First-principles data

## reaction CH3CHNCH3* → CH3CNCH3* + H* on MnP-type RhSi(011)
non-spin-polarized r²SCAN+rVV10//rev-vdW-DF2 in VASP results
remark: the same calculation in rev-vdW-DF2 missed its lab check; these minima needn't be the lowest
forward activation energy from the local minimum immediately preceding the transition state: 0.331 eV
reverse barrier from the local minimum just after the transition state: 0.926 eV

## reaction TaBr5* → TaBr4* + Br* on TaSi2(10-12)
non-spin-polarized r²SCAN+rVV10//rev-vdW-DF2 in VASP results
remark: the same calculation in rev-vdW-DF2 missed its lab check; these minima needn't be the lowest
forward activation energy from the local minimum immediately preceding the transition state: 0.016 eV
reverse barrier from the local minimum just after the transition state: 0.139 eV

## the reaction CH3CCHCCH3* → CH3CCHCCH2* + H* on NiAl(110)
non-spin-polarized r²SCAN+rVV10//rev-vdW-DF2 results
remark: the same calculation in rev-vdW-DF2 missed its lab check; these minima needn't be the lowest
forward activation energy from the local minimum immediately preceding the transition state: 0.450 eV
reverse barrier from the local minimum just after the transition state: 0.415 eV

## elementary step cyclo[CH(O)CH2CH2CHCHCH2CH2CH]* → cyclo[C(O)CH2CH2CHCHCH2CH2CH]* + H* on the Cu(111) surface
non-spin-polarized r²SCAN+rVV10//rev-vdW-DF2 in VASP results
remark: the same calculation in rev-vdW-DF2 missed its lab check; these minima needn't be the lowest
forward activation energy from the local minimum immediately preceding the transition state: 0.405 eV
reverse barrier from the local minimum just after the transition state: 0.842 eV

## reaction CH3C(CH2)CH3* → CH3C(CH2)CH2* + H* on CsCl-type RuSi(110)
non-spin-polarized r²SCAN+rVV10//rev-vdW-DF2 results
remark: the same calculation in rev-vdW-DF2 missed its lab check; these minima needn't be the lowest
forward activation energy from the local minimum immediately preceding the transition state: 0.877 eV
reverse barrier from the local minimum just after the transition state: 0.230 eV

## CH2C(C)C(C)CHO* + O* → CH2C(C)C(C)CO* + OH* on Ru(0001)
non-spin-polarized r²SCAN+rVV10//rev-vdW-DF2 in VASP results
remark: the same calculation in rev-vdW-DF2 missed its lab check; these minima needn't be the lowest
forward activation energy from the local minimum immediately preceding the transition state: 1.293 eV
reverse barrier from the local minimum just after the transition state: 0.861 eV

## reaction NH3* + I* → NH2* + HI* on IrAl(110)
non-spin-polarized r²SCAN+rVV10//rev-vdW-DF2 in VASP results
remark: the same calculation in rev-vdW-DF2 missed its lab check; these minima needn't be the lowest
forward activation energy from the local minimum immediately preceding the transition state: 1.733 eV
reverse barrier from the local minimum just after the transition state: 0.104 eV

## the reaction Co(CH2CHCH2)* → Co(CH2CHCH)* + H* on CoSi2(111)
non-spin-polarized r²SCAN+rVV10//rev-vdW-DF2 in VASP results
remark: the same calculation in rev-vdW-DF2 missed its lab check; these minima needn't be the lowest
forward activation energy from the local minimum immediately preceding the transition state: 1.168 eV
reverse barrier from the local minimum just after the transition state: 0.641 eV

## the reaction C2H5* → CH3* + CH2* on hexagonal MoSi2(10-11)
non-spin-polarized r²SCAN+rVV10//rev-vdW-DF2 results
remark: the same calculation in rev-vdW-DF2 missed its lab check; these minima needn't be the lowest
forward activation energy from the local minimum immediately preceding the transition state: 2.181 eV
reverse barrier from the local minimum just after the transition state: 1.473 eV

## reaction CH3O* → CH3* + O* on RhAl(110)
non-spin-polarized r²SCAN+rVV10//rev-vdW-DF2 in VASP results
remark: the same calculation in rev-vdW-DF2 missed its lab check; these minima needn't be the lowest
forward activation energy from the local minimum immediately preceding the transition state: 1.306 eV
reverse barrier from the local minimum just after the transition state: 1.420 eV

## reaction CH2NH2* → CH2NH* + H* on CoSi(100)
non-spin-polarized r²SCAN+rVV10//rev-vdW-DF2 results
remark: the same calculation in rev-vdW-DF2 missed its lab check; these minima needn't be the lowest
forward activation energy from the local minimum immediately preceding the transition state: 1.018 eV
reverse barrier from the local minimum just after the transition state: 0.754 eV

## reaction CH3CH* → CH3C* + H* on HfSi(210)
non-spin-polarized r²SCAN+rVV10//rev-vdW-DF2 results
remark: the same calculation in rev-vdW-DF2 missed its lab check; these minima needn't be the lowest
forward activation energy from the local minimum immediately preceding the transition state: 1.153 eV
reverse barrier from the local minimum just after the transition state: 0.784 eV

## the reaction CH3N(CH3)CHCHN(CH3)CH3* → CH3N(CH2)CHCHN(CH3)CH3* + H* on δ-Ni2Si(100)
non-spin-polarized r²SCAN+rVV10//rev-vdW-DF2 in VASP results
remark: the same calculation in rev-vdW-DF2 missed its lab check; these minima needn't be the lowest
forward activation energy from the local minimum immediately preceding the transition state: 0.455 eV
reverse barrier from the local minimum just after the transition state: 0.519 eV

## reaction cyclo[CH2CH2CH2CHCHCH]* → chd* + H* on RuAl(100), chd: 1,3-cyclohexadiene
non-spin-polarized r²SCAN+rVV10//rev-vdW-DF2 results
remark: the same calculation in rev-vdW-DF2 missed its lab check; these minima needn't be the lowest
forward activation energy from the local minimum immediately preceding the transition state: 1.074 eV
reverse barrier from the local minimum just after the transition state: 1.127 eV

## reaction MoO2Cl* → MoO2* + Cl* on Mo3Si(110)
non-spin-polarized r²SCAN+rVV10//rev-vdW-DF2 results
remark: the same calculation in rev-vdW-DF2 missed its lab check; these minima needn't be the lowest
forward activation energy from the local minimum immediately preceding the transition state: 0.436 eV
reverse barrier from the local minimum just after the transition state: 0.279 eV

## the reaction CH2CHCH* → CHCHCH* + H* on TiN(100)
non-spin-polarized r²SCAN+rVV10//rev-vdW-DF2 in VASP results
remark: the same calculation in rev-vdW-DF2 missed its lab check; these minima needn't be the lowest
forward activation energy from the local minimum immediately preceding the transition state: 0.930 eV
reverse barrier from the local minimum just after the transition state: 0.170 eV

## reaction Si2* → 2 Si* on NbSi2(10-12)
non-spin-polarized r²SCAN+rVV10//rev-vdW-DF2 results
remark: the same calculation in rev-vdW-DF2 missed its lab check; these minima needn't be the lowest
forward activation energy from the local minimum immediately preceding the transition state: 0.373 eV
reverse barrier from the local minimum just after the transition state: 0.243 eV

## reaction COH* → OH* + C* on NiSi(111)
non-spin-polarized r²SCAN+rVV10//rev-vdW-DF2 results
remark: the same calculation in rev-vdW-DF2 missed its lab check; these minima needn't be the lowest
forward activation energy from the local minimum immediately preceding the transition state: 0.169 eV
reverse barrier from the local minimum just after the transition state: 1.319 eV

## CH3CH2CH3(a) → CH3CH2CH2(a) + H(a) on the Mo(111) facet
non-spin-polarized r²SCAN+rVV10//rev-vdW-DF2 results
remark: the same calculation in rev-vdW-DF2 missed its lab check; these minima needn't be the lowest
forward activation energy from the local minimum immediately preceding the transition state: 0.562 eV
reverse barrier from the local minimum just after the transition state: 0.468 eV

## dissociation of adsorbed Ti(CH2)(CH3) to adsorbed Ti(CH3) and CH2 on Al3Ti(110)
non-spin-polarized r²SCAN+rVV10//rev-vdW-DF2 in VASP results
remark: the same calculation in rev-vdW-DF2 missed its lab check; these minima needn't be the lowest
forward activation energy from the local minimum immediately preceding the transition state: 0.546 eV
reverse barrier from the local minimum just after the transition state: 0.004 eV

## the reaction Mo(NH3)F* → MoF* + NH3* on β-Mo2N(001)
non-spin-polarized r²SCAN+rVV10//rev-vdW-DF2 in VASP results
remark: the same calculation in rev-vdW-DF2 missed its lab check; these minima needn't be the lowest
forward activation energy from the local minimum immediately preceding the transition state: 0.089 eV
reverse barrier from the local minimum just after the transition state: 0.423 eV

## the reaction COH* → OH* + C* on Rh(111)
non-spin-polarized r²SCAN+rVV10//rev-vdW-DF2 results
remark: the same calculation in rev-vdW-DF2 missed its lab check; these minima needn't be the lowest
forward activation energy from the local minimum immediately preceding the transition state: 1.697 eV
reverse barrier from the local minimum just after the transition state: 1.105 eV

## reaction Si3H8* + F* → SiH3SiH2SiH2* + HF* on IrSi(011)
non-spin-polarized r²SCAN+rVV10//rev-vdW-DF2 results
remark: the same calculation in rev-vdW-DF2 missed its lab check; these minima needn't be the lowest
forward activation energy from the local minimum immediately preceding the transition state: 1.667 eV
reverse barrier from the local minimum just after the transition state: 0.707 eV

## reaction AlH2(Me-amd)* → AlH(Me-amd)* + H* on Ir(111), Me-amd: N,N'-dimethylacetamidinate
non-spin-polarized r²SCAN+rVV10//rev-vdW-DF2 in VASP results
remark: the same calculation in rev-vdW-DF2 missed its lab check; these minima needn't be the lowest
forward activation energy from the local minimum immediately preceding the transition state: 0.133 eV
reverse barrier from the local minimum just after the transition state: 0.001 eV